Calculated properties

According to PBE+D3(BJ), a nanosheet of Hf<sub>2</sub>ZrTiS<sub>8</sub> [C2/m] (2 layers) has a CBM depth below vacuum of 5.60 eV.

According to DFT (PBE), a neutral Pt-on-Cu antisite in L11 PtCu [R-3m] (32-atom cell, Pt-rich) has a defect formation enthalpy ΔH<sub>f</sub> of 0.01 eV.